DFT results

(112̄0)-oriented NaCrSe₂ surface [R3̄m], 7.4-Å-thick slab by PBEsol0 → E_vac − E_CBM 3.8 eV